Within r²SCAN, substitutional Mg on the Ir site at the Σ3 (111)[1-10] symmetric tilt grain boundary of CsCl-type IrAl (on the most open Ir site of the GB, 1 solute/0.62 nm²) (remark: not checked against measurements) is found to have a solute segregation energy, referenced to a substitutional site in bulk IrAl (negative values favour segregation) of -0.85 eV.
Co replacing Ir at the coincidence interface of IrAl(110) with O-terminated α-quartz SiO<sub>2</sub>(0001) (one impurity atom per 1.27 nm², near-coincidence match of 10:6 surface cells, in-plane rotation 0°, misfit accommodated by straining SiO<sub>2</sub> 1.4% and -0.6%) was studied in r²SCAN (remark: not checked against measurements; an idealized interface, with no sites tried inside the SiO2; the partner has distorted; the host has moments that may be an artifact), where its E<sub>seg</sub>,min (from a substitutional site in bulk IrAl, negative if bound) equals -1.17 eV.